First-principles data

| crystal | case | method | remark | log₁₀ of the upper-bound high-pressure-limit rate coefficient in s⁻¹ at 200 °C | log₁₀ of the upper-bound high-pressure-limit rate coefficient in s⁻¹ at 300 °C | log₁₀ of the upper-bound high-pressure-limit rate coefficient in s⁻¹ at 400 °C |
|---|---|---|---|---|---|---|
| gas-phase reaction GeCl3Br → GeCl2Br + Cl | - | a collision-limit estimate on r2SCAN-D4//PBE0-D3(BJ) | not checked against measurements | -21.4 | -14.6 | -9.8 |
| gas-phase reaction GaMe2(OtBu) → GaMe2 + OtBu | - | a collision-limit estimate on CCSD(T)//PBE0-D3(BJ) | not checked against measurements | -26.5 | -18.5 | -12.9 |
| the gas-phase reaction Cr(tfac)3 → Cr(tfac)2 + tfac | tfac: trifluoroacetylacetonato | a collision-limit estimate on ωB97M-V//PBE0-D3(BJ) | not checked against measurements | -14.1 | -7.9 | -3.5 |
| the gas-phase reaction TiF3Cl → TiF2Cl + F | - | a collision-limit estimate on PBE0-D3(BJ) | not checked against measurements | -40.8 | -30.6 | -23.5 |
| gas-phase reaction BMe2(OiPr) → BMe(OiPr) + Me | - | a collision-limit estimate on PBE0-D3(BJ) | not checked against measurements | -27.1 | -19.1 | -13.5 |
| gas-phase reaction ZrF → Zr + F | - | a collision-limit estimate on CCSD(T)//PBE0-D3(BJ) | not checked against measurements; a ground state's spin is unsure; spin-orbit coupling is treated only roughly | -52.7 | -40.8 | -32.5 |
| gas-phase reaction Zn(iPr)2 → Zn(iPr) + iPr | - | a collision-limit estimate on ωB97M-V//PBE0-D3(BJ) | not checked against measurements | -7.5 | -2.7 | 0.7 |
| gas-phase reaction Fe(dmbd)(CO)3 → Fe(dmbd)(CO)2 + CO | dmbd: 2,3-dimethylbutadiene | a collision-limit estimate on ωB97M-V//PBE0-D3(BJ) | not checked against measurements; unsure, as CCSD(T) disagrees; a ground state's spin is unsure | 2.0 | 5.1 | 7.2 |
| gas-phase reaction Ge(acnac)2 → Ge(acnac) + acnac | acnac: 4-methylamino-3-penten-2-onato | a collision-limit estimate on ωB97M-V//PBE0-D3(BJ) | not checked against measurements | -12.3 | -6.5 | -2.4 |
| gas-phase reaction Zr(NMe2)3(OAc) → Zr(NMe2)3 + OAc | - | a collision-limit estimate on PBE0-D3(BJ) | not checked against measurements; the functionals disagree widely | -37.7 | -27.7 | -20.7 |
| gas-phase reaction P(nPr)3 → P(nPr)2 + nPr | - | a collision-limit estimate on PBE0-D3(BJ) | not checked against measurements | -10.8 | -5.3 | -1.4 |
| the gas-phase reaction Ti(NMe2)3(OtBu) → Ti(NMe2)2(OtBu) + NMe2 | - | a collision-limit estimate on r2SCAN-D4//PBE0-D3(BJ) | not checked against measurements | -14.9 | -8.8 | -4.5 |